Computed values

According to PET-MAD-S 1.6 (machine-learned potential), the (110) surface of NbVMo2 (space group Fm-3m) (6.6 Å film) has a surface energy of 2.65 J/m².